compound	space group	case	theory	remark	surface energy [J m-2]
thortveitite-type magnesium pyroarsenate(110)	C2/m	5.1 Å film	DFT-r2SCAN	doubtful: the cells may differ in a second way, such as a distortion that only some of them made, so their differences needn't come from the stated change	0.70